DFT results

Q: What does r²SCAN+rVV10 give for MnLaC (P4/nmm)?
A: The ⟨V_Bader⟩(La) is 29.1 Å3, the ⟨V_Bader⟩(Mn) is 9.4 Å3 and the ⟨V_Bader⟩(C) is 13.8 Å3.

Q: What does r2SCAN give for CuPtLa₂ (Pmc2₁)?
A: The ⟨V_Bader⟩(La) is 24.1 Å3, the ⟨V_Bader⟩(Pt) is 29.7 Å3 and the ⟨V_Bader⟩(Cu) is 22.6 Å3.